Calculated properties

crystal & symmetry & case & method & remark & result \\
\hline
iridium & #225 & free-standing [110] NW (diameter 0.82 nm), 10 atoms per repeat & DFT-r2SCAN & magnetic here, unlike the bulk, perhaps spuriously; functionals differ widely on its moments & density of states at the Fermi level 1.29 states/(eV atom) \\
zinc blende GaN co-doped with 25% Zn and 12.5% Nb on the cation sites & - & stress-free, one quasi-random Ga30Zn12Nb6N48 cell & DFT-r2SCAN & not checked against measurements & lattice constant a 4.569 Å \\
the gas-phase reaction Ir(EtCp)(cod) + NH3 → Ir(NH2)(cod) + EtCpH & - & cod: 1,5-cyclooctadiene & transition-state theory on PBE0-D3(BJ)//ωB97M-V & not checked against measurements; the saddle lies below the separated products; a species has a lower, rearranged form; the barrier from the reactants' complex may be much higher & log10 of the rate per molecule in s⁻¹ under 100 Pa of the co-reactant (200 °C) -15.4; log10 of the rate per molecule in s⁻¹ under 100 Pa of the co-reactant (300 °C) -11.0; log10 of the rate per molecule in s⁻¹ under 100 Pa of the co-reactant (400 °C) -8.3 \\
adlayer of NH2 on the Si termination of TaSi2(10-12) & - & 1.53 nm² cell & optB88-vdW//rev-vdW-DF2 & not checked against measurements; the surface itself rearranges; lies above a mixture of thinner and denser layers in rev-vdW-DF2 & mean formation energy per adsorbate (13.8 per nm², against NH3(g) and H2(g)) -0.44 eV \\
amorphous GaZnO_x (Ga/Zn = 1/5) & - & Zn atom (neighbours O at 2.01, 2.06 and 2.11 Å; nearest metal Zn at 2.92 Å; 2.1 Å from the defect) with the most spin in its sphere at an O vacancy (charge +1; the missing O was bonded to 4 Zn; nearest metals Zn at 1.8 Å, Zn at 2.1 Å, Zn at 2.3 Å, Zn at 2.5 Å and Zn at 3.4 Å) & HSE06 on r2SCAN geometries & not checked against measurements; a learned potential made the glass; the isotropic part lacks core polarization; this form is never the stable one in HSE06 & isotropic ⁶⁷Zn hyperfine coupling 319 MHz; principal ⁶⁷Zn hyperfine value (smallest in size) 309 MHz; principal ⁶⁷Zn hyperfine value (middle in size) 313 MHz; principal ⁶⁷Zn hyperfine value (largest in size) 334 MHz \\
CdPd5Se & #123 & r2SCAN structure & HSE06 + Boltzmann transport with a constant mean free path & not checked against measurements & transverse orbital magnetoresistance Δρ/ρ (averaged over three axes, with field times mean free path at 100 T nm) 1.6 %; transverse orbital magnetoresistance Δρ/ρ (averaged over three axes, with field times mean free path at 1000 T nm) 39 %; longitudinal orbital magnetoresistance Δρ/ρ (averaged over three axes, with field times mean free path at 100 T nm) 0.55 %; longitudinal orbital magnetoresistance Δρ/ρ (averaged over three axes, with field times mean free path at 1000 T nm) 13 % \\
CH adsorbate on the Ni/Si-terminated NiSi(111) facet & - & - & RPBE//rev-vdW-DF2 & the same calculation in rev-vdW-DF2 missed its lab check & formation energy (against CH4(g) and H2(g)) 1.30 eV \\
gallium(III) antimonide & #216 & B substituting for Ga at an intrinsic stacking fault (ISF) on (111), charge 0 & HSE06 on r2SCAN geometries & not checked against measurements & segregation energy (on the site nearest the fault plane, negative if bound) 0.027 eV; segregation energy (on the lowest site near the fault, negative if bound) -0.008 eV \\
free pair of neutral rubidium and rhodium atoms & - & lowest electronic state found, spin-unrestricted & scalar-relativistic Hartree-Fock & unlike r2SCAN's & net number of unpaired spins (0.4 Å apart) 2; net number of unpaired spins (0.6 Å apart) 2; net number of unpaired spins (0.7 Å apart) 2; net number of unpaired spins (2 Å apart) 2; net number of unpaired spins (2.2 Å apart) 2 \\
Mo-site Cr in free-standing 2H-MoSe2 single layer & - & - & r2SCAN+rVV10 & not checked against measurements & formation energy when neutral (from bcc Cr and bcc Mo) 1.00 eV \\
aqueous half-reaction [MoO2(OH)2(H2O)] + H⁺ + e⁻ ⇌ [MoO(OH)3(H2O)] & - & - & PBE0-D3(BJ)/SMD//B3LYP-D4 with 12 explicit outer waters & the method's mean absolute error on like measurements is 0.19 V & standard reduction potential vs SHE 0.24 V \\
SiO2 glass with six Si atoms per OH group (represented by Si36O75H6) & - & reaction Si-OH + H2O → Si-OH + H2O of one molecule with one Si-OH bond, at one 1.62 Å bond picked for a low product, with the attacked Si bonded to 4 O, and the leaving O to 1 H and 1 Si at an angle of 116° to the bond & PBE0-D3(BJ) on r2SCAN+rVV10 geometries & the glass is a bond-switching model & calculated gap of the cell at Γ (before the molecule comes) 8.18 eV; calculated gap of the cell at Γ (with the molecule beside it, before it reacts) 7.92 eV; calculated gap of the cell at Γ (in the product) 8.28 eV \\
fragmentation of an isolated SnH2(CO) molecule into SnH2⁻ and CO upon electron attachment & - & - & ωB97M-V//ωB97X-D3(BJ) & not checked against measurements & thermochemical threshold energy at 0 K -0.75 eV \\
aluminium nitride & - & H–N defect pair (H_{i}–N_{i}), charge +1, spin 1/2, about C1 symmetry, nucleus: Al with 4 N at 1.84 to 1.88 Å, 1.86 Å from the atom with the most spin & r2SCAN on HSE06 geometries & the isotropic part lacks core polarization & isotropic ²⁷Al hyperfine coupling a -22.7 MHz; axial ²⁷Al hyperfine coupling b (A∥ = a + 2b) 0.37 MHz \\
low-density a-InGaZnO4 (ρ = 5.53 g/cm³) & - & O atom (bonded to 1 In and 2 Ga; 3.51 Å from the defect) at interstitial H (charge -1; as a hydroxyl; nearest metals Ga at 2.3 Å, Ga at 2.4 Å, Ga at 3.0 Å, Ga at 3.0 Å and Ga at 3.1 Å) & HSE06 on r2SCAN geometries & such values missed their lab check; a learned potential made the glass; metals trap two of the electrons, and in HSE06 such forms are almost never as stable as charge +1; includes a lasting rearrangement of the glass & quadrupole coupling C_Q of ¹⁷O -3.69 MHz \\
Cl atom transfer from adsorbed SiClN(CH3)2 to the Si-terminated CoSi2(111) surface, leaving SiN(CH3)2* & - & - & RPBE//rev-vdW-DF2 & no saddle was found on the path & energy of the proposed path's top above the adsorbed reactant 0.44 eV \\
reaction 1/2 [CoCl2]2(g) + SiCl4(g) + 3 H2(g) → CoSi(s) + 6 HCl(g) & - & - & r2SCAN+rVV10//rev-vdW-DF2 & this method missed its lab check, putting depositions too far uphill & electronic reaction energy 1.93 eV; reaction free energy with each gas at 1 bar (200 °C) 0.98 eV; reaction free energy with each gas at 1 bar (300 °C) 0.77 eV; reaction free energy with each gas at 1 bar (400 °C) 0.58 eV \\
amorphous SiO2 with a surface OH concentration of 4.1 per nm² & - & reaction O-H* + SiH3(NSi2H6) → O-SiH3* + disilazane (first ligand exchange), 1.45 nm² cell & transition-state theory on rev-vdW-DF2//r2SCAN+rVV10 & r2SCAN+rVV10 missed its lab check on barriers; one patch of a glass that a learned potential made & log10 of the rate constant of crossing the barrier in s⁻¹ (from the adsorbed state, 300 °C) 7.4; log10 of the rate constant of crossing the barrier in s⁻¹ (from the adsorbed state, 400 °C) 7.9 \\
electron-impact ion-pair formation from gas-phase TeO2 giving TeO⁺ and O⁻ & - & - & ωB97M-V//ωB97X-D3(BJ) & not checked against measurements & thermochemical threshold energy at 0 K 11.43 eV \\
O-site vacancy in amorphous quaternary In–Ga–Zn–O, In:Ga:Zn = 3:2:1 & - & 174-atom sample no. 5, Fermi level at the conduction band minimum, against ½O2 & DFT-r2SCAN & a learned potential made the glass; not checked against measurements & formation energy at the most stable site (charge +2) 2.07 eV; formation energy at the most stable site (charge 0) 2.66 eV \\
bare monoclinic HfO2(001) & - & ordered monolayer of the amine C6H7N (R-NH2 → RNH2*, R = phenyl), 3.79 molecules per nm², 2 per cell & BEEF-vdW on rev-vdW-DF2 geometries & this kind of calculation missed its lab check; such changes were mostly too negative & change in work function on coating (the step in the vacuum level, with no band bending) -1.79 eV \\
elemental silicon & - & C–N defect pair (C_{Si}–N_{Si}), charge -1, C3v symmetry, atom: the defect's N, with 3 Si as neighbours & DFT-r2SCAN & - & single-atom (Einstein) wavenumber (stiffest axis, with all other atoms held) 622 cm-1; single-atom (Einstein) wavenumber (middle axis, with all other atoms held) 617 cm-1; single-atom (Einstein) wavenumber (softest axis, with all other atoms held) 336 cm-1 \\
Al(111)/w-Al0.67Sc0.33N(0001)/Al(111) capacitor in short circuit & - & 8 cation planes thick, ordered alloy with zigzag chains of the rarer cation, fcc Al strained to fit the film, abrupt single-domain model, with 1/3 H added for each outermost cation at its top interface & RPBE on r2SCAN+rVV10 geometries & not checked against measurements; an electrode reconstructed; such voltages were far off in lab checks, mostly with the wrong sign & built-in voltage (top electron barrier minus bottom, at zero displacement field) -0.04 V \\
phosphosilicate glass (PSG) with P:Si = 1:8 (Si32P4O74 model) & - & reaction P=O + HF → P(F)-OH of one molecule with one P=O bond, at one 1.45 Å bond picked as typical, with the attacked P bonded to O at 1.45, O at 1.55, O at 1.55 and O at 1.59 Å, and the double bond's O to 1 P & r2SCAN+rVV10 & the glass is a bond-switching model & zero-point correction to the energy of the molecule beside the bond before it reacts (relative to the free gas and the empty glass) 0.07 eV; zero-point correction to the transition-state energy (relative to the free gas and the empty glass) 0.05 eV; zero-point correction to the reaction energy (from the free gas and the empty glass) 0.13 eV \\
β-Si3N4(0001) with no adsorbed species & - & band of the C-C stretch of CH3 bonded to C (mixed with the rock of CH3 bonded to C; the lower in wavenumber of 2 such; one mode per cell) at the reacting site after the step Hf(NEtMe)4 → Hf(NEtMe)3* + NEtMe*, 1.5 nm² cell & r2SCAN+rVV10 & such values missed their lab check in r2SCAN+rVV10; the product may have lower forms & harmonic wavenumber 916 cm-1; harmonic wavenumber with D in place of H 757 cm-1 \\
gas-phase reaction ZrCp2Cl2 + HF → ZrCpFCl2 + CpH & - & - & transition-state theory on ωB97M(2)//PBE0-D3(BJ) & not checked against measurements; the barrier from the reactants' complex may be much higher & log10 of the rate per molecule in s⁻¹ under 100 Pa of the co-reactant (200 °C) -8.6; log10 of the rate per molecule in s⁻¹ under 100 Pa of the co-reactant (300 °C) -6.6; log10 of the rate per molecule in s⁻¹ under 100 Pa of the co-reactant (400 °C) -5.3 \\
bare TiN(100) & - & bis(ethylcyclopentadienyl)ruthenium adsorbed on a full inhibitor layer of hexamethyldisilazane (bound by SiMe3(NHSiMe3) → Si2C6H18N* + ½ H2; 1.7 per nm²), less one molecule per cell,, 1.78 nm² cell, gas at 10 Pa & transition-state theory on rev-vdW-DF2//r2SCAN+rVV10 & not checked against measurements; with estimated vibrations & log10 of the equilibrium fractional coverage by the intact molecule, ignoring reactions (250 °C) -4.0 \\
K/1H-WS2 free-standing monolayer with two adjacent top-face S monovacancies (one K atom) & - & where it lands from above, in a periodic sheet of 79 atoms & HSE06+rVV10 on r2SCAN+rVV10 geometries & - & highest filled level relative to the vacuum (on the atom's side) -4.50 eV; lowest empty level relative to the vacuum (on the atom's side) -3.72 eV \\
vacancy-compensated Mg-doped Pca2₁ Hf0.5Zr0.5O2, Mg on 3.12% of cation sites and vacancies on 1.56% of O sites & - & (111) film at -1% biaxial strain, one quasi-random Zr16Hf15MgO63 cell & HSE06 on r2SCAN+rVV10 geometries & not checked against measurements & calculated band gap (counting any defect levels) 5.3 eV \\
one gold adatom on free-standing graphene bearing a Stone-Wales defect & - & at the transition state for passing through & r2SCAN+rVV10 & the atom heals the defect & distance from the sheet's mid-plane 2.09 Å; Bader charge of Au 0.18 e; Hirshfeld moment of Au 0.02 μB; net spin moment 1 μB; shortest Au-C distance 2.04 Å; deformation energy of the sheet 7.08 eV \\
ferroelectric lithium metatantalate & #161 & As-for-Li substitution & G0W0 from r2SCAN + r2SCAN relaxation energies & the host's gap is unsure; not converged with the cell's size; not checked against measurements & transition level above valence band (+4/+2) 3.09 eV \\
zero-bias MIM junction of FE Hf0.5Zr0.5O2(001) (Pca2_1) with W(110) on both sides & - & 8 cation planes thick, ordered alloy, bcc W strained to fit the film, abrupt single-domain model, polarization counted from cubic fluorite, with W in place of all the outermost cations and 1 O added for each outermost cation at its top interface, at the bottom electrode & TASK on r2SCAN+rVV10 geometries & the same calculation in r2SCAN+rVV10 missed its lab check; includes any change in the interface's bonding & change in the electron barrier on polarization switching (pointing away from the electrode minus toward it) -0.51 eV \\